Calculated properties

Task: estimate the LDA result for the (100) surface of NiCu2Si (I-4m2) (t_film = 9.0 Å).
Answer: N(E) within ~0.2 eV of EF 0.400 states/eV per atom

Task: estimate the DD-r²SCANH result for ScIn3Ga2N6 (P3m1).
Answer: calculated widest band gap in the vicinity of the Fermi level 1.997 eV and calculated HOMO-LUMO gap 1.997 eV